Calculated properties

| formula | case | method | remark | initial-state oxygen 1s core-electron binding energy minus its mean value in the film without defects [eV] | initial-state O 1s core-level shift (CLS) from the same atom's binding energy in the pristine structure [eV] |
|---|---|---|---|---|---|
| glassy InGaZnO4 | O atom (bonded to 2 In and 2 Zn; 3.26 Å from the defect) at interstitial H (charge +1; as a hydroxyl; nearest metals Ga at 2.3 Å, Zn at 2.5 Å, Zn at 2.5 Å, In at 2.6 Å and Zn at 2.7 Å) | DFT (r2SCAN) | not checked against measurements; a learned potential made the glass; without the cell's charged background, about 0.2 eV higher per unit of positive charge; with the core hole its sign may differ | -0.32 | -0.04 |